First-principles data

## ScAs (F-43m)
PBE results
density: 3.481 g/cm³
mean nearest-neighbour (NN) spacing: 2.648 angstrom
unit-cell edge length a: 6.116 angstrom
average As-site bond length (4 nearest neighbors): 2.648 angstrom

## NaCuO (P4/mmm)
PBEsol results
density: 4.051 g/cm³
mean nearest-neighbour (NN) spacing: 2.003 angstrom
unit-cell edge length a: 3.422 angstrom
unit-cell parameter c: 3.589 angstrom
average Na-site bond length (2 nearest neighbors): 2.420 angstrom

## Cu2MnSnS4 (I-4)
PBE results
density: 4.286 g/cm³
mean nearest-neighbour (NN) spacing: 2.354 angstrom
unit-cell edge length a: 5.488 angstrom
unit-cell parameter c: 11.04 angstrom
average Mn-site bond length (4 nearest neighbors): 2.400 angstrom
lab value: Cu2MnSnS4 (tetragonal, I-42m): density = 4.343 g/cm³ (X-ray density)

## Ba3SSe2 (P-6m2)
PBE results
density: 4.617 g/cm³
mean nearest-neighbour (NN) spacing: 3.290 angstrom
unit-cell edge length a: 4.594 angstrom
unit-cell parameter c: 23.69 angstrom
average Ba-site bond length (6 nearest neighbors): 3.307 angstrom

## CoMn (Pm-3m)
PBE results
density: 8.144 g/cm³
mean nearest-neighbour (NN) spacing: 2.471 angstrom
unit-cell edge length a: 2.853 angstrom
average Mn-site bond length (8 nearest neighbors): 2.471 angstrom

## B2 AlPt
PBE results
density: 12.52 g/cm³
mean nearest-neighbour (NN) spacing: 2.675 angstrom
unit-cell edge length a: 3.088 angstrom
average Pt-site bond length (8 nearest neighbors): 2.675 angstrom
lab value: AlPt (P213): density = 12.8 g/cm³ (X-ray)

## Ag2In (P63/mmc)
PBE results
density: 9.258 g/cm³
mean nearest-neighbour (NN) spacing: 2.837 angstrom
unit-cell edge length a: 4.836 angstrom
unit-cell parameter c: 5.856 angstrom
average distance from the Ag site to its first coordination shell: 3.073 angstrom

## Ga3SbB2N6 (P3m1)
rev-vdW-DF2 results
density: 5.174 g/cm³
mean nearest-neighbour (NN) spacing: 1.842 angstrom
unit-cell edge length a: 2.933 angstrom
unit-cell parameter c: 18.81 angstrom
average Sb-site bond length (4 nearest neighbors): 2.357 angstrom

## ordered AlTe0.5Se0.25S0.25 (P31m)
PBE+D3(BJ) results
density: 3.716 g/cm³
mean nearest-neighbour (NN) spacing: 2.500 angstrom
unit-cell edge length a: 6.673 angstrom
unit-cell parameter c: 16.48 angstrom

## NiAu (R-3m)
PBEsol results
density: 15.24 g/cm³
mean nearest-neighbour (NN) spacing: 2.645 angstrom
unit-cell edge length a: 2.761 angstrom
unit-cell parameter c: 12.66 angstrom
average Ni-site bond length (12 nearest neighbors): 2.703 angstrom

## rutile-type cobalt difluoride
PBEsol results
density: 4.697 g/cm³
mean nearest-neighbour (NN) spacing: 1.993 angstrom
unit-cell edge length a: 4.652 angstrom
unit-cell parameter c: 3.166 angstrom
average Co-site bond length (6 nearest neighbors): 2.029 angstrom
lab value: density = 4.43 g/cm³, a = 4.7, c = 3.19 Å (rutile)

## WVO4 (I-4m2)
PBE results
density: 6.777 g/cm³
mean nearest-neighbour (NN) spacing: 1.966 angstrom
unit-cell edge length a: 3.912 angstrom
unit-cell parameter c: 9.566 angstrom
average W-site bond length (6 nearest neighbors): 1.966 angstrom

## ZrSnSe3Te (P3m1)
PBE+D3(BJ) results
density: 6.097 g/cm³
mean nearest-neighbour (NN) spacing: 2.740 angstrom
unit-cell edge length a: 3.823 angstrom
unit-cell parameter c: 12.36 angstrom
average Zr-site bond length (6 nearest neighbors): 2.794 angstrom

## MoW2Se9 (Cmmm)
r2SCAN results
density: 5.041 g/cm³
mean nearest-neighbour (NN) spacing: 2.459 angstrom
unit-cell edge length a: 9.542 angstrom
unit cell dimension b: 16.52 angstrom
unit-cell parameter c: 4.906 angstrom
average Se-site bond length (2 nearest neighbors): 2.467 angstrom

## Ag2FBr (P4/nmm)
PBE results
remark: doubtful
density: 6.170 g/cm³
mean nearest-neighbour (NN) spacing: 2.355 angstrom
unit-cell edge length a: 3.984 angstrom
unit-cell parameter c: 10.67 angstrom

## ordered Sr0.5Ba0.5PbS3 (I-42m)
PBEsol results
density: 4.945 g/cm³
mean nearest-neighbour (NN) spacing: 2.602 angstrom
unit-cell edge length a: 6.929 angstrom
unit-cell parameter c: 11.63 angstrom
average Ba-site bond length (4 nearest neighbors): 3.178 angstrom